Computed values

Compound & Case & Method & Result \\
\hline
second transition state in the aqueous oxidation of the Ge-Si bond of GeHF2-SiH3 (a cluster model of SiGe) by HO2⁻ & 3 further explicit waters, etchant at 1 mol/L, multistep oxidation; at this point: Si-O forms, Ge-Si breaks and Ge-O breaks & B3LYP-D4/C-PCM & Ge-Si distance (bond to the leaving group) 2.439 Å; magnitude of the imaginary frequency 107 cm-1 \\
transition state in the aqueous cleavage of the Ge-Si bond of Ge(SiH3)3-SiH3 (a cluster model of SiGe) by HF2⁻ & 3 further explicit waters, etchant at 1 mol/L, direct path with no adduct; at this point: Si-F forms, Ge-F forms, Ge-Si breaks and H transfer & B3LYP-D4/C-PCM & Ge-Si distance (bond to the leaving group) 3.394 Å; magnitude of the imaginary frequency 153 cm-1; Ge-F distance (forming bond) 1.908 Å; angle between the forming bond and the bond to the leaving group 168 degrees \\
transition state in the aqueous oxidation of the Ge-Si bond of GeH3-SiH3 (a cluster model of SiGe) by peracetic acid & 3 further explicit waters, etchant at 1 mol/L, one-step oxidation; at this point: Ge-O forms, Si-O forms, Ge-Si breaks, O-O breaks and H transfer & B3LYP-D4/C-PCM & Ge-Si distance (bond to the leaving group) 2.490 Å; magnitude of the imaginary frequency 504 cm-1; Ge-O distance (forming bond) 2.653 Å; angle between the forming bond and the bond to the leaving group 42 degrees \\
transition state in the aqueous cleavage of the Ge-Si bond of GeH3-SiH3 (a cluster model of SiGe) by HF2⁻ & 3 further explicit waters, etchant at 1 mol/L, direct path with no adduct; at this point: Ge-F forms, Ge-Si breaks and H transfer & B3LYP-D4/C-PCM & Ge-Si distance (bond to the leaving group) 3.120 Å; magnitude of the imaginary frequency 74 cm-1; Ge-F distance (forming bond) 1.885 Å; angle between the forming bond and the bond to the leaving group 165 degrees \\
intermediate in the aqueous cleavage of the Ge-Si bond of GeH2(SiH3)-SiH3 (a cluster model of SiGe) by water (helped by NH3) & 3 further explicit waters, etchant at 1 mol/L, direct path with no adduct; at this point: with the bond broken and a new group on the center & B3LYP-D4/C-PCM & Ge-Si distance (bond to the leaving group) 4.274 Å; Ge-O distance (new bond) 1.837 Å; angle between the new bond and the bond to the leaving group 45 degrees \\
second transition state in the aqueous oxidation of the Ge-Si bond of GeH2(OH)-SiH3 (a cluster model of SiGe) by peracetic acid & 3 further explicit waters, etchant at 1 mol/L, multistep oxidation; at this point: Ge-O forms, Ge-Si breaks, O-O breaks and 2 H transfers & B3LYP-D4/C-PCM & Ge-Si distance (bond to the leaving group) 2.478 Å; magnitude of the imaginary frequency 472 cm-1; Ge-O distance (forming bond) 2.674 Å; angle between the forming bond and the bond to the leaving group 40 degrees \\
intermediate in the aqueous oxidation of the Ge-Si bond of Ge(OH)2F-SiH3 (a cluster model of SiGe) by peracetic acid & 3 further explicit waters, etchant at 1 mol/L, multistep oxidation; at this point: adduct & B3LYP-D4/C-PCM & Ge-Si distance (bond to the leaving group) 2.401 Å \\
third transition state in the aqueous cleavage of the Ge-Si bond of GeH(OH)2-SiH3 (a cluster model of SiGe) by F⁻ & 3 further explicit waters, etchant at 1 mol/L, associative path; at this point: H transfer & B3LYP-D4/C-PCM & Ge-Si distance (bond to the leaving group) 4.188 Å; magnitude of the imaginary frequency 1059 cm-1 \\
third TS in the Ge-Si bond-breaking reaction between OH⁻(aq) and the SiGe model cluster GeH(OH)$_2$-SiH$_3$ & 3 further explicit waters, etchant at 1 mol/L, associative path; at this point: H transfer & B3LYP-D4/C-PCM & Ge-Si distance (bond to the leaving group) 4.242 Å; magnitude of the imaginary frequency 1086 cm-1 \\
second transition state in the aqueous oxidation of the Ge-Si bond of GeH(GeH3)(SiH3)-SiH3 (a cluster model of SiGe) by H2O2 & 3 further explicit waters, etchant at 1 mol/L, multistep oxidation; at this point: Ge-O forms and O-O breaks & B3LYP-D4/C-PCM & Ge-Si distance (bond to the leaving group) 5.031 Å; magnitude of the imaginary frequency 407 cm-1; Ge-O distance (forming bond) 2.797 Å; angle between the forming bond and the bond to the leaving group 20 degrees \\
the second intermediate in the aqueous oxidation of the Ge-Si bond of Ge(SiH3)2(OH)-SiH3 (a cluster model of SiGe) by H2O2 & 3 further explicit waters, etchant at 1 mol/L, multistep oxidation; at this point: with the bond broken and nothing in its place & B3LYP-D4/C-PCM & Ge-Si distance (bond to the leaving group) 4.181 Å \\
the second transition state in the aqueous oxidation of the Ge-Si bond of GeH-Si at a corner of a ten-atom cage cut from silicon and capped with H, as on a (111) face, with Si elsewhere (a cluster model of SiGe) by H2O2 & 3 further explicit waters, etchant at 1 mol/L, multistep oxidation; at this point: Ge-O forms, Ge-Si breaks, O-O breaks and 2 H transfers & B3LYP-D4/C-PCM & Ge-Si distance (bond to the leaving group) 2.615 Å; magnitude of the imaginary frequency 343 cm-1; Ge-O distance (forming bond) 2.668 Å; angle between the forming bond and the bond to the leaving group 39 degrees \\
second transition state in the aqueous cleavage of the Ge-Si bond of GeH-Si at a corner of a ten-atom cage cut from silicon and capped with H, as on a (111) face, with Si elsewhere (a cluster model of SiGe) by OH⁻ & 3 further explicit waters, etchant at 1 mol/L, direct path with no adduct; at this point: H transfer & B3LYP-D4/C-PCM & Ge-Si distance (bond to the leaving group) 4.165 Å; magnitude of the imaginary frequency 1545 cm-1 \\
first transition state in the aqueous oxidation of the Ge-Si bond of GeH(SiH3)F-SiH3 (a cluster model of SiGe) by peracetic acid & 3 further explicit waters, etchant at 1 mol/L, multistep oxidation; at this point: Si-O forms and 3 H transfers & B3LYP-D4/C-PCM & Ge-Si distance (bond to the leaving group) 2.412 Å; magnitude of the imaginary frequency 542 cm-1 \\
first intermediate in the aqueous cleavage of the Ge-Si bond of GeHF2-SiH3 (a cluster model of SiGe) by F⁻ & 3 further explicit waters, etchant at 1 mol/L, associative path; at this point: adduct & B3LYP-D4/C-PCM & Ge-Si distance (bond to the leaving group) 2.389 Å \\
first TS of Ge-Si cleavage (SiGe cluster model GeH$_2$(SiH$_3$)-SiH$_3$, etchant HF with H$_3$O⁺, aqueous) & 3 further explicit waters, etchant at 1 mol/L, its parts already together, direct path with no adduct; at this point: Ge-F forms, Ge-Si breaks and H transfer & B3LYP-D4/C-PCM & Ge-Si distance (bond to the leaving group) 3.275 Å; magnitude of the imaginary frequency 85 cm-1; Ge-F distance (forming bond) 1.902 Å; angle between the forming bond and the bond to the leaving group 74 degrees \\
intermediate in the aqueous cleavage of the Ge-Si bond of GeHF2-SiH3 (a cluster model of SiGe) by water & 3 further explicit waters, in pure water, associative path; at this point: adduct & B3LYP-D4/C-PCM & Ge-Si distance (bond to the leaving group) 2.389 Å; Ge-O distance (new bond) 1.856 Å; angle between the new bond and the bond to the leaving group 116 degrees \\
the transition state in the aqueous cleavage of the Ge-Si bond of Ge(SiH3)3-SiH3 (a cluster model of SiGe) by water & 3 further explicit waters, in pure water, direct path with no adduct; at this point: Ge-O forms, Ge-Si breaks and H transfer & B3LYP-D4/C-PCM & Ge-Si distance (bond to the leaving group) 3.791 Å; magnitude of the imaginary frequency 58 cm-1; Ge-O distance (forming bond) 3.203 Å; angle between the forming bond and the bond to the leaving group 56 degrees \\
first intermediate species in the splitting of the Ge–Si linkage of Ge(SiH$_3$)(OH)$_2$–SiH$_3$ (a molecular cluster model of SiGe) by HF attack in water & 3 further explicit waters, etchant at 1 mol/L, associative path; at this point: adduct & B3LYP-D4/C-PCM & Ge-Si distance (bond to the leaving group) 2.392 Å; Ge-F distance (new bond) 2.049 Å; angle between the new bond and the bond to the leaving group 85 degrees \\